First-principles data

crystal  system  theory  remark  result
Ru occupying an interfacial Si site in the coincidence-matched Si-terminated CoSi2(111)/N-terminated WC-type TaN(0001) heterostructure  one solute atom per 0.86 nm², matched at 7:12 surface cells, rotated by 10.9°, TaN strained by -2.2% and -2.2%  DFT-r2SCAN  not checked against measurements; an idealized interface, with no sites tried inside the TaN; a lower structure may exist; the clean interface may be only metastable; the conductor would break within itself first; the fracture surfaces are metastable  energy to move a solute from a substitutional site in bulk CoSi2 to the CoSi2 fracture surface (negative if bound) -0.80 eV
copper substituted for silicon at the coincidence interface between silicon-terminated CoSi2(111) and ruthenium (0001)  one solute atom per 0.86 nm², matched at 7:13 surface cells, rotated by 5.2°, Ru strained by 2% and 2%  DFT-r2SCAN  not checked against measurements; an idealized interface, with no sites tried inside the Ru; the conductor would break within itself first  energy to move a solute from a substitutional site in bulk CoSi2 to the CoSi2 fracture surface (negative if bound) -0.26 eV
substitutional Ru on the Co site at the coincidence-site interface of Si-terminated CoSi2(111) and Si-terminated 3C-SiC(111)  one solute atom per 1.10 nm², matched at 9:13 surface cells, rotated by 13.9°, SiC strained by 1.5% and 1.5%  DFT-r2SCAN  not checked against measurements; an idealized interface, with no sites tried inside the SiC; includes a transfer of charge that parted faces wouldn't have  FS segregation energy on the SiC side of the fracture with respect to substitutional solute in bulk CoSi2 (negative favors segregation) 0.96 eV